{"formula": "Au at the Σ9 (221)[1-10] symmetric tilt grain boundary in fcc Cu", "case": "one solute atom per 0.77 nm²", "xc": "RPBE", "remark": "only its sign in r2SCAN was checked against measurements", "ΔW_sep per solute atom (Rice-Wang), solute at the most stable site of either fracture surface, negative for embrittlement [eV]": -0.40}
{"formula": "Cu at the Σ5 (001) twist boundary in body-centred cubic Mo", "case": "one solute atom per 0.99 nm²", "xc": "r2SCAN meta-GGA", "remark": "only its sign was checked against measurements", "Rice-Wang change in work of separation per solute atom, solute left in its as-cleaved position (negative if embrittling) [eV]": -0.45, "ΔW_sep (solute at its as-cleaved surface site) [J m-2]": -0.07}
{"formula": "MnP-type NiSi with Mo substituted on Si sites at the (110) twin boundary", "case": "one solute atom per 0.68 nm²", "xc": "DFT (PBEsol)", "remark": "not checked against measurements; the fracture surfaces are metastable", "Rice-Wang change in work of separation per solute atom, solute left in its as-cleaved position (negative if embrittling) [eV]": 0.27}
{"formula": "Cu at the [1-210](10-12) STGB in hcp Ru (tilt axis [1-210], boundary plane (10-12))", "case": "one solute atom per 0.69 nm²", "xc": "r2SCAN meta-GGA", "remark": "only its sign was checked against measurements", "Rice-Wang change in work of separation per solute atom, solute left in its as-cleaved position (negative if embrittling) [eV]": -0.22, "ΔW_sep (solute at its as-cleaved surface site) [J m-2]": -0.05}
{"formula": "O at the coincidence boundary between Ru (0001) and 3C-SiC (111) terminated by Si", "case": "one solute atom per 0.76 nm², matched at 4:3 surface cells, rotated by 30°, SiC strained by 1.4% and 1.4%", "xc": "r2SCAN meta-GGA", "remark": "this method missed its lab check; an idealized interface, with no sites tried inside the SiC; includes a transfer of charge that parted faces wouldn't have", "effect of solute on work of separation, per solute atom, Rice-Wang (positive = cohesion-enhancing, negative = embrittling), SiC-side fracture surface carrying the solute [eV]": -2.15, "change in Griffith work of interfacial separation due to the solute, per unit area, solute on the SiC free surface after cleavage [J m-2]": -0.45}
{"formula": "silicon at the coincidence interface joining Ru(0001) to β-Si3N4(0001)", "case": "one solute atom per 1.58 nm², matched at 25:3 surface cells, rotated by 30°, Si3N4 strained by 2.6% and 2.6%", "xc": "RPBE", "remark": "the same calculation in r2SCAN missed its lab check; an idealized interface, with no sites tried inside the Si3N4", "effect of solute on work of separation, per solute atom, Rice-Wang (positive = cohesion-enhancing, negative = embrittling), Ru-side fracture surface carrying the solute [eV]": -0.03}
{"formula": "substitutional Mn on Rh sites at the RhAl(110)/O-terminated α-quartz SiO2(0001) coincidence interface", "case": "one solute atom per 1.25 nm², matched at 10:6 surface cells, rotated by 0°, SiO2 strained by 0.9% and -1.1%", "xc": "RPBE", "remark": "the same calculation in r2SCAN missed its lab check; an idealized interface, with no sites tried inside the SiO2; the partner has distorted; the conductor would break within itself first; the fracture surfaces are metastable; the bare oxygen-rich face may have a lower form", "effect of solute on work of separation, per solute atom, Rice-Wang (positive = cohesion-enhancing, negative = embrittling), RhAl-side fracture surface carrying the solute [eV]": 0.59}
{"formula": "As on the Si site at the coincidence interface between tetragonal WSi2(110) and Ti-terminated TiN(111)", "case": "one solute atom per 0.71 nm², matched at 4:9 surface cells, rotated by 0.2°, TiN strained by 1.2% and 0.4%", "xc": "r2SCAN meta-GGA", "remark": "this method missed its lab check; an idealized interface, with no sites tried inside the TiN; the conductor would break within itself first", "effect of solute on work of separation, per solute atom, Rice-Wang (positive = cohesion-enhancing, negative = embrittling), TiN-side fracture surface carrying the solute [eV]": -1.64, "change in Griffith work of interfacial separation due to the solute, per unit area, solute on the TiN free surface after cleavage [J m-2]": -0.37}
{"formula": "Ru at the coincidence interface of Cu(111) with Ta-terminated WC-type TaN(0001)", "case": "one solute atom per 0.66 nm², matched at 4:3 surface cells, rotated by 30°, TaN strained by -0.6% and -0.6%", "xc": "r2SCAN meta-GGA", "remark": "this method missed its lab check; an idealized interface, with no sites tried inside the TaN; the host has moments that may be an artifact; the conductor would break within itself first", "effect of solute on work of separation, per solute atom, Rice-Wang (positive = cohesion-enhancing, negative = embrittling), Cu-side fracture surface carrying the solute [eV]": 1.19, "change in work of separation per unit area (solute on the Cu fracture surface) [J m-2]": 0.29}
{"formula": "Sc solute atom at the [1-10]-axis Σ11 symmetric tilt CSL boundary on the (113) plane of fcc Rh", "case": "one solute atom per 0.84 nm²", "xc": "DFT (PBEsol)", "remark": "only its sign in r2SCAN was checked against measurements", "ΔW_sep per solute atom (Rice-Wang), solute at the most stable site of either fracture surface, negative for embrittlement [eV]": -0.52}
{"formula": "Zn solute atom at the [1-10]-axis Σ11 symmetric tilt CSL boundary on the (113) plane of fcc Ir", "case": "one solute atom per 0.86 nm²", "xc": "DFT (PBEsol)", "remark": "only its sign in r2SCAN was checked against measurements", "ΔW_sep per solute atom (Rice-Wang), solute at the most stable site of either fracture surface, negative for embrittlement [eV]": -1.13}
{"formula": "Mn_Ni at the Σ5 (310)[001] STGB of CsCl-type NiAl", "case": "one solute atom per 0.78 nm²", "xc": "RPBE", "remark": "not checked against measurements", "ΔW_sep per solute atom (Rice-Wang), solute at the most stable site of either fracture surface, negative for embrittlement [eV]": -0.30}
{"formula": "θ-CuAl2 (101)[010] STGB with interstitial F", "case": "one solute atom per 0.92 nm²", "xc": "r2SCAN meta-GGA", "remark": "not checked against measurements; a lower structure of the clean boundary exists", "ΔW_sep per solute atom (Rice-Wang), solute at the most stable site of either fracture surface, negative for embrittlement [eV]": -0.67, "ΔW_sep (solute at its lowest-energy fracture-surface site) [J m-2]": -0.12, "E(solute at its most stable site on either fracture surface) − E(solute on an interstitial site in bulk CuAl2) [eV]": -1.32}
{"formula": "Cd at the Σ5 (210)[001] symmetric tilt grain boundary in fcc Al", "case": "one solute atom per 0.89 nm²", "xc": "DFT (PBEsol)", "remark": "only its sign in r2SCAN was checked against measurements", "ΔW_sep per solute atom (Rice-Wang), solute at the most stable site of either fracture surface, negative for embrittlement [eV]": -0.31}
{"formula": "WSi2 (C11b), (103)[010] symmetric tilt GB, C on Si site", "case": "one solute atom per 1.00 nm²", "xc": "DFT (PBEsol)", "remark": "not checked against measurements", "ΔW_sep per solute atom (Rice-Wang), solute at the most stable site of either fracture surface, negative for embrittlement [eV]": -1.18}
{"formula": "substitution of Si by Cl at the coincidence interface formed by the Si-terminated (111) surface of CoSi2 and the (0001) surface of Ti", "case": "one solute atom per 0.86 nm², matched at 7:12 surface cells, rotated by 10.9°, Ti strained by -2.2% and -2.2%", "xc": "RPBE", "remark": "the same calculation in r2SCAN missed its lab check; an idealized interface, with no sites tried inside the Ti; the partner has distorted; the fracture surfaces are metastable; the interface was relaxed in a higher electronic state; the conductor would break within itself first", "effect of solute on work of separation, per solute atom, Rice-Wang (positive = cohesion-enhancing, negative = embrittling), CoSi2-side fracture surface carrying the solute [eV]": -1.38}